Task: estimate the WC result for Ga4TeS3Se2 (space group Cm) (remark: doubtful: the cell and its end members may not have kept one structure).
Answer: mixing energy relative to Ga₂S₂Se and Ga₂Te₂Se in the I41md structure 0.500 meV/atom

Q: What does DFT (r2SCAN) give for ScHf2N3 (space group Immm)?
A: The volume is 11.5 Å³/atom.

Q: What does PET-OMAD-S (machine-learned potential) give for tetragonal Ge₃C (space group P-4m2, No. 115)?
A: The wavenumber of the lowest-lying optical phonon at the Brillouin zone centre (negative if imaginary) is 118.4 1/cm.

Q: What does HSE12s give for tetragonal CoPt₂Cu (space group P4/mmm, No. 123)?
A: The density of states within about 0.2 eV of the Fermi energy is 0.279 states/eV per atom, the spin polarization P close to the Fermi level is -12.79 % and the maximum site-projected spin moment is 2.654 Bohr magnetons.